γ-CuTi-type AgTi, (100) facet, 7.2 Å thick / PET-OMAD-S (machine-learned potential) / surface energy per unit area 1.8 J/m2